First-principles data

At the LAK + defect scattering theory level, Cl on Si's site near Si on Ni's site in nickel monosilicide (Pnma, no. 62) (remark: not checked against measurements; another form has nearly the same energy) shows a direction-averaged residual resistivity per atomic percent in the dilute limit of 41.5 μΩ cm per at.%.
According to DD-r²SCAN + one-dimensional multiphonon theory with HSE06 coupling, a cobalt-for-aluminum substitution in rhombohedral perovskite lanthanum aluminate (net spin 1 μB at charge +1 and 0 μB at charge 0) (remark: a lower electronic state was found; other routes probably dominate; such values missed their lab check badly, and real capture can be far faster) has a direct multiphonon hole capture cross-section at 300 K, charge state 0 of 3.8e-18 cm².
At the transition-state theory on r²SCAN+rVV10 level, the reaction Si-H* + LaCp3 → Si-La(C5H5)2* + CpH (ligand exchange on a hydrogen-ended surface) on H/Si(100)-(2×1) with one H at each end of every dimer (1.18 nm² cell) (remark: not checked against measurements; the products lie above the transition state) shows a log10 surface reaction rate constant (s⁻¹, from the adsorbed state, 100 °C) of -3.5, a log10 surface reaction rate constant (s⁻¹, from the adsorbed state, 200 °C) of -0.5, a log10 surface reaction rate constant (s⁻¹, from the adsorbed state, 300 °C) of 1.5 and a log10 surface reaction rate constant (s⁻¹, from the adsorbed state, 400 °C) of 2.9.
At the r²SCAN ΔSCF on r²SCAN+rVV10 geometries level, a surface O atom (bonded to 2 H and Hf; donating 2 H bonds to Cl; 0.2 Å above the adsorbate-free surface's top heavy atom) beside intact adsorbed WCl6 on amorphous HfO2 with a surface OH density of 6.7 nm⁻² (coverage 0.84 per nm²) (remark: its lab check passed, but had no case like this; one small patch, and a learned potential made the glass; at best metastable, as a reacted form is lower; a bond of the surface opens) shows a binding energy E_b of the oxygen 1s level with respect to the vacuum level of the surface without adsorbates (calibrated to one measured line) of 537.71 eV, an O 1s relative binding energy (substrate line set to zero) of 3.36 eV, an initial-state term of ΔE_B(O 1s) relative to the substrate line of 1.88 eV and a screening component of the substrate-referenced oxygen 1s binding-energy shift of 1.48 eV.
At the r²SCAN level, an O atom (bonded to 4 Zn; to 5 Zn without the defect; 3.00 Å from the defect) at an O vacancy holding two H (charge +2; as one H on metal and a hydroxyl; the missing O was bonded to 1 Ga and 3 Zn; nearest metals Ga at 1.7 Å, Zn at 2.1 Å, Zn at 2.1 Å, Zn at 2.3 Å and Zn at 3.4 Å) in amorphous Ga-Zn oxide (Ga:Zn = 1:5) (remark: such values missed their lab check; a learned potential made the glass; the sign means little, as η is near 1) shows a NQCC C_Q for ¹⁷O of -1.90 MHz and an EFG asymmetry parameter η of 0.91.
According to HSE, N on O's site next to interstitial H in cubic Sc2O3 (Ia-3) (in its lowest form at each charge) (remark: the pair may not be bound; not checked against measurements) has a formation energy relative to the unstrained crystal at -1.5% hydrostatic volume strain, charge -2, Fermi energy at the valence band edge of 131 meV, a formation energy relative to the unstrained crystal at +1.5% hydrostatic volume strain, charge -2, Fermi energy at the valence band edge of -130 meV, a strain-induced change in formation energy of the defect in charge state -2 with the Fermi level at the valence band maximum, most favourable orientation, (001) biaxial strain of -2% of 73 meV, a strain-induced change in formation energy of the defect in charge state -2 with the Fermi level at the valence band maximum, most favourable orientation, (001) biaxial strain of +2% of -368 meV, a strain-induced shift in formation energy for the lowest-energy defect orientation, uniaxial stress along [110], -1% strain, q = -2, E_F = E_VBM of -13 meV and a strain-induced shift in formation energy for the lowest-energy defect orientation, uniaxial stress along [110], +1% strain, q = -2, E_F = E_VBM of -91 meV.
According to r²SCAN on PBEsol geometries, randomly placed Ag atoms on Al sites in Al3Sc (Pm-3m) (12.0 per 100 lattice sites, or 16% of the Al sites) has a N(E_F) of 0.33 states/(eV atom).
At the HISS level, a phosphorus-for-sulfur substitution in zinc-blende ZnS (net spin 1 μB at charge +2 and 0 μB at charge +1) (remark: one charge is never the lowest (negative U); such values missed their lab check) shows an E_rel (q = +2, from the q = +1 geometry) of 0.65 eV, a mean number of phonons emitted (Huang–Rhys factor) on relaxing in charge state +2 from the charge +1 geometry of 42, an effective phonon energy at charge +2, +2/+1 configuration coordinate of 14 meV, an E_rel (q = +1, from the q = +2 geometry) of 0.86 eV, a mean number of phonons emitted (Huang–Rhys factor) on relaxing in charge state +1 from the charge +2 geometry of 41 and an effective phonon energy at charge +1, +2/+1 configuration coordinate of 20 meV.
At the r²SCAN+rVV10 level, the reaction O-H* + O-BH2* → (O)2BH* + H2 (later ligand exchange; following O-H* + BH3 → O-BH2* + H2; the grafted B is bonded to one O and one OH of the surface) on amorphous SiO2 surface with 4.1 OH groups per square nanometer (1.45 nm² cell) (remark: this method missed its lab check on barriers; one patch of a glass that a learned potential made) shows a barrier height ΔE‡ of 1.03 eV and a reverse energy barrier from the product state before desorption of 1.99 eV.
At the r²SCAN level, In2O3 (cubic, Ia-3) with a substitutional Nb content of 4.8×10²⁰/cm³ (1.56% of In lattice sites) (periodic array of neutral dopants, site beside 6 O, at the undoped r2SCAN lattice, site symmetry 2, no spin-orbit coupling) (remark: not checked against measurements) shows a free-electron-to-donor ratio n/N_D of 2.
According to DD-PBE0 on HSE06 geometries, a calcium–manganese defect pair (Ca_Ga–Mn_Ga) in wurtzite gallium nitride (charge 0, spin 3/2, about Cs symmetry, nucleus: Ga with 4 N at 1.94 to 1.97 Å, 3.14 Å from the atom with the most spin, mean of 2 alike) has a C_Q(⁶⁹Ga) of 7.60 MHz and a spin density integrated over the atom's Voronoi cell of 0.006 electrons.
According to r²SCAN, a Ga atom (bonded to 4 O; 3.51 Å from the defect) at an O vacancy holding two H (charge 0; as two H on metals; the missing O was bonded to 2 In and 1 Ga; nearest metals Ga at 1.8 Å, In at 2.1 Å, In at 2.5 Å, Ga at 3.0 Å and Zn at 3.0 Å) in amorphous phase of In-Ga-Zn-O with 2:3:1 cation stoichiometry (remark: not checked against measurements; a learned potential made the glass; with the core hole its sign may differ) has an initial-state Ga 1s core-level binding energy shift relative to the Ga average in the defect-free film of -0.33 eV and an initial-state Ga 1s core-level shift (CLS) from the same atom's binding energy in the pristine structure of 0.17 eV.
At the r²SCAN level, an O atom (bonded to 1 Ga and 3 Zn; 2.88 Å from the defect) at interstitial H (charge -1; as a hydroxyl; nearest metals Zn at 2.2 Å, Zn at 2.3 Å, Ga at 2.4 Å, Ga at 2.5 Å and Zn at 2.6 Å) in amorphous Ga-Zn-O with Ga:Zn = 1:1 (remark: such values missed their lab check; a learned potential made the glass; metals trap two of the electrons; includes a lasting rearrangement of the glass) shows a NQCC C_Q for ¹⁷O of -2.74 MHz and an EFG asymmetry parameter η of 0.84.
At the ωB97X-D3(BJ) level, the gas-phase insertion Pt(CH3)2(CO)2 + SiF2 → Pt(SiF2CH3)(CH3)(CO)2 shows a Pt···C separation in the product after cleavage of this bond of 3.57 Å, a Pt–C Mayer bond order in the product (broken bond) of 0.00, an interatomic distance R(Pt-Si) of the newly created bond in the product of 2.34 Å, a MBO of the newly formed Pt–Si bond in the product of 0.84, an interatomic distance R(Si-C) of the newly created bond in the product of 1.85 Å and a MBO of the newly formed Si–C bond in the product of 1.14.
At the HISS level, a Ge dangling bond (backed by two Ge and one Si) with N in place of the Ge near the interface of SiO2 on relaxed Si0.25Ge0.75(001) (0.5 Å into the Si0.25Ge0.75 from interface 2) (remark: one site in one model; the same calculation in HSE06 missed its lab check) shows an ε(0/-1) − E_VBM, Si0.25Ge0.75 of 1.08 eV and an ε(-1/-2) − E_VBM, Si0.25Ge0.75 of 0.93 eV.
At the r²SCAN level, an In atom (bonded to 6 O; 2.48 Å from the defect) at an O vacancy holding one H (charge +1; as H on metal; the missing O was bonded to 4 In; nearest metals In at 2.0 Å, In at 2.4 Å, In at 2.5 Å, In at 2.6 Å and In at 3.4 Å) in am-In2O3 (remark: not checked against measurements; a learned potential made the glass; without the cell's charged background, about 0.2 eV higher per unit of positive charge; with the core hole its sign may differ) shows an initial-state In 1s core-level binding energy shift relative to the In average in the defect-free film of 0.26 eV and an initial-state In 1s core-level shift (CLS) from the same atom's binding energy in the pristine structure of 0.47 eV.
According to transition-state theory on rev-vdW-DF2//r²SCAN+rVV10, the etch step Br2(g) → Br (on a further Ge and a further Ge) + Br (on a further H), with the surface's Ge-Ge and Ge-H parted, which frees HBr (the first reaction of Br2 near the Ge-Ge back bond of (*Ge)(*GeH)2GeH) on Ge(110) with a monolayer of H (one on each outermost Ge atom) (1.36 nm² cell) (remark: r2SCAN+rVV10 missed its lab check on barriers; another bond may react more easily) has a log10(r/s⁻¹) for barrier crossing per vacant site from the gas at 1 Torr and 25 °C of -1.1, a log10(r/s⁻¹) for barrier crossing per vacant site from the gas at 1 Torr and 250 °C of 0.1, a log10(r/s⁻¹) for barrier crossing per vacant site from the gas at 1 Torr and 600 °C of 0.9, a log10 of the elementary-step rate constant in s⁻¹ from the adsorbed state at T = 25 °C of 2.8, a log10 of the elementary-step rate constant in s⁻¹ from the adsorbed state at T = 250 °C of 6.7 and a log10 of the elementary-step rate constant in s⁻¹ from the adsorbed state at T = 600 °C of 8.8.
At the HSE06 on r²SCAN geometries level, a Zn atom (neighbours O at 1.86, 1.93 and 1.96 Å; nearest metal In at 2.98 Å; 3.28 Å from the defect) at interstitial H (charge +1; as a hydroxyl; nearest metals Ga at 2.4 Å, Zn at 2.6 Å, In at 2.7 Å, Ga at 3.2 Å and Zn at 3.3 Å) in amorphous InGaZnO4 of low density (4.75 g/cm³) (remark: such values missed their lab check; a learned potential made the glass; includes a lasting rearrangement of the glass) shows a ⁶⁷Zn quadrupolar coupling constant C_Q of 48.0 MHz and an EFG asymmetry parameter η of 0.56.
According to r²SCAN+rVV10, a surface Co atom (bonded to 9 Co, and to N of the adsorbate; 0.3 Å above the adsorbate-free surface's top heavy atom) beside intact adsorbed NEt3 on clean (0001) surface of cobalt (coverage 1.19 per nm²) has a Co-Co bond length (min) of 2.49 Å, a d_max(Co–Co) of 2.61 Å and a distance from surface Co to the bonded N atom of the adsorbate of 2.28 Å.
According to rev-vdW-DF2, the WSSe/WSSe bilayer (AbA BcB, bottom layer Se-W-S, top layer S-W-Se, both read upward) (at -4% biaxial strain, sites lettered from the bottom, anions in capitals) (remark: not checked against measurements; sensitive to the choice of valence shells) has a vertical distance between the nearest atomic planes of adjacent layers of 3.068 Å.
At the DD-PBE0 on HSE06 geometries level, a fluorine–silicon defect pair (F_O–Si_Hf) in HZO (Pc, no. 7) (polar orthorhombic phase, Hf and Zr in alternate (001) planes, charge 0, spin 1/2, on the O site with 2 Hf and 1 Zr at a mean 2.11 Å, about C1 symmetry, nucleus: F with 1 Hf at 2.07 Å and 1 Zr at 2.19 Å, part of the defect, 2.64 Å from the atom with the most spin) (remark: this charge is never the stable one) shows a ¹⁹F isotropic hfc constant of 233 MHz, a ¹⁹F dipolar hyperfine coupling T (A∥ = A_iso + 2T) of 28.3 MHz and a spin density integrated over the atom's Voronoi cell of 0.039 electrons.
At the r²SCAN level, silicon diffusion by exchange with a vacancy in Ru2Al3 (I4/mmm, no. 139) (on Al's site, paired with a vacancy of Al) (remark: not checked against measurements; activation energies built on it missed their lab check) shows a barrier to migration parallel to the (001) plane of 1.33 eV, an upper bound on the 3D migration barrier of 3.55 eV and a highest saddle-point energy for solute jumps, relative to the most stable solute–vacancy pair of 1.33 eV.
According to HSE06 ΔSCF, an added S atom (bonded to 1 O at 1.64 Å, 1 In at 2.69 Å and 2 Hf at 2.71 to 2.74 Å; 2.6 Å into the amorphous HfO2 from the interface) at an O vacancy with added S (charge +2; 2.6 Å into the amorphous HfO2 from the interface) in a stack of amorphous HfO2/amorphous In2O3 heterostructure (remark: atoms' shifts narrowly missed their lab check; one small model of the interface; includes a wider rearrangement of the stack) has a S 2p3/2 core level to amorphous In2O3 VBM energy separation (calibrated to one measured peak) of 161.01 eV.
At the PBE0-D3(BJ)/SMD//B3LYP-D4 level, the aqueous cleavage of the B-O bond of B(OH)F-OSi(OH)3 (a cluster model of borosilicate glass) by water (helped by NH3) (3 further explicit waters, etchant at 1 mol/L, associative path) (remark: this method missed its lab check) shows a Gibbs free energy of association of the separated reactants into the reactant complex at 25 °C of 9.2 kJ/mol, a ΔG_TS1 relative to the sum of the isolated reactants (B–O bond making, T = 25 °C) of 19.6 kJ/mol, a Gibbs free energy at 25 °C of adduct intermediate Int1 referenced to the infinitely separated reactants of -2.0 kJ/mol, a relative Gibbs energy of the adduct INT2 (25 °C, separated reactants as zero) of -34.9 kJ/mol, a free energy at 25 °C of the third activated complex (cleavage of the B-O bond) with the separated reactants taken as zero of 21.4 kJ/mol and a G_rel of the product complex (25 °C, reference: infinitely separated reactants) of -10.4 kJ/mol.
At the TASK level, a Si vacancy containing 4 extra H near the interface of an amorphous SiO2 film on amorphous InGaZnO4 (1.8 Å into the amorphous SiO2 from interface 1) (remark: one site in one model; one charge is only metastable; includes a wider rearrangement of the stack; the same calculation in HSE06 missed its lab check) shows a thermodynamic transition level ε(+2/+1) relative to the valence band maximum of amorphous InGaZnO4 of -0.79 eV.
At the G0W0@ωB97X-D3(BJ)//ωB97X-D3(BJ) level, gaseous SnH2(PH3) (name: dihydrido(phosphine)tin) shows a binding energy of occupied level 1, counted from the highest, with levels of like energy grouped of 8.0 eV.
According to r²SCAN, an O atom (bonded to 1 In and 2 Zn at 1.91 to 2.04 Å) in amorphous In-Zn oxide (In:Zn = 2:1) (defect-free, quenched sample 5) (remark: such values missed their lab check; a learned potential made the glass) has a NQCC C_Q for ¹⁷O of 5.91 MHz and an EFG asymmetry parameter η of 0.46.
At the r²SCAN+rVV10 level, the (100) surface of body-centred tetragonal (P42/mnm) AlN (with water at a chemical potential of -1.5 eV from a free molecule's energy at 0 K, lowest termination found) (remark: not checked against measurements) shows a water coverage of 9.2 H2O per nm².
According to transition-state theory on r²SCAN+rVV10 with PBEsol's prefactor, a single cobalt adatom at a close-packed step of Nb(110) (remark: this method missed its lab check on barriers; functionals disagree on its spin; the slab's magnetism may be an artefact; the prefactor is assumed, and may be tenfold off) has a frequency per pathway of exchange descent at the step edge at 25 °C of 420000 s⁻¹, a frequency per pathway of exchange descent at the step edge at 100 °C of 9.3e+06 s⁻¹, a frequency per pathway of exchange descent at the step edge at 250 °C of 3.1e+08 s⁻¹ and a frequency per pathway of exchange descent at the step edge at 400 °C of 2.2e+09 s⁻¹.
At the PBEsol ΔSCF on HSE06 geometries level, an O atom (bonded to 2 Si at 1.62 to 1.68 Å with an angle of 140°; 2.7 Å from the defect's centre; 0.3 Å into the Si from the interface) at a Si vacancy (charge -2; 2.9 Å into the Si from the interface) in a stack of SiO2-covered Si(110) (remark: atoms' shifts narrowly missed their lab check; one small model of the interface) shows an O 1s chemical shift relative to the same atom in the absence of the defect of -0.56 eV, an initial-state contribution to the O 1s core-level shift relative to the same atom without the defect of -0.41 eV and an O 1s ΔBE, final-state part (with defect minus without, same atom) of -0.15 eV.
According to r²SCAN+rVV10, the reaction CH3* + H* → CH2* + H2(g) (elimination from an adsorbed fragment; the group's H leaves with the other site's H) at two bonded surface atoms (Si-CH3 and C-H) on otherwise H-covered 4H-SiC(11-20) (1.07 nm² cell) has an out-of-plane dipole moment change per cell from the starting surface to the transition state (outward positive) of -0.03 e Å.
According to r²SCAN, polar orthorhombic (Pca21) ZrO2 with Se on 3.12% of the anion sites (stress-free, Zr32O62Se2 cell) (remark: not checked against measurements) has a computed band gap E_g (counting any defect levels) of 2.37 eV.